Computed values

Ga6TeS2Se3 (P321), -3.6% biaxial strain in the (0001) plane, other dimensions held
functional: PBE+D3(BJ)
average in-plane stress (σ_xx + σ_yy)/2 (tensile > 0): -5.030 GPa

Ge3Si2 (R3m), +3% biaxial strain in the (100) plane
functional: PBEsol
average in-plane stress (σ_xx + σ_yy)/2 (tensile > 0): 4.619 GPa

Ti3Ta3Ru4Cu2 (P-3m1), +2.4% biaxial strain in the (0001) plane, other dimensions held
functional: r2SCAN
average in-plane stress (σ_xx + σ_yy)/2 (tensile > 0): 10.70 GPa

lithium orthotellurate (R-3), +3.6% biaxial strain in the (0001) plane
functional: PBE
average in-plane stress (σ_xx + σ_yy)/2 (tensile > 0): 4.364 GPa

ideal beta-cristobalite germanium oxide, +1% biaxial strain in the (110) plane
functional: PBEsol
average in-plane stress (σ_xx + σ_yy)/2 (tensile > 0): 1.702 GPa

Cs2Sn2Br3I3 (Pmmm), -0.75% biaxial strain in the (001) plane
functional: LDA
average in-plane stress (σ_xx + σ_yy)/2 (tensile > 0): -0.487 GPa

SnGe4Si (Imm2), +1% biaxial strain in the (001) plane
functional: PBEsol
average in-plane stress (σ_xx + σ_yy)/2 (tensile > 0): 1.071 GPa

Ge2SiN4 (Cc), +3% biaxial strain in the (100) plane
functional: PBEsol
average in-plane stress (σ_xx + σ_yy)/2 (tensile > 0): 11.77 GPa

FeCoAs2 (Pmn2_1), +2.4% biaxial strain in the (001) plane, other dimensions held
functional: PBEsol
average in-plane stress (σ_xx + σ_yy)/2 (tensile > 0): 9.707 GPa

Hf3NbN4 (R-3m), -2% biaxial strain in the (0001) plane
functional: PBE
average in-plane stress (σ_xx + σ_yy)/2 (tensile > 0): -9.446 GPa

Sc4InN5 (I4/mmm), +1.5% biaxial strain in the (001) plane, other dimensions held
functional: PBE
average in-plane stress (σ_xx + σ_yy)/2 (tensile > 0): 6.287 GPa

AlInGa2Sb4 (Pm), +1.6% biaxial strain in the (001) plane, other dimensions held
functional: PBE
remark: doubtful: the k-mesh, or the interpolation on it, may be too coarse
average in-plane stress (σ_xx + σ_yy)/2 (tensile > 0): 1.516 GPa

KIr4O8 (I4/m), -2% biaxial strain in the (001) plane
functional: PBE
average in-plane stress (σ_xx + σ_yy)/2 (tensile > 0): -4.341 GPa

SnGe3Si2N8 (Pm), +1.6% biaxial strain in the (001) plane, other dimensions held
functional: PBEsol
average in-plane stress (σ_xx + σ_yy)/2 (tensile > 0): 5.524 GPa

CoNiSi4 (R-3m), +1% biaxial strain in the (0001) plane
functional: PBEsol
remark: doubtful
average in-plane stress (σ_xx + σ_yy)/2 (tensile > 0): 3.513 GPa

GeSi3 (R3m), +2% biaxial strain in the (0001) plane
functional: PBEsol
average in-plane stress (σ_xx + σ_yy)/2 (tensile > 0): 3.827 GPa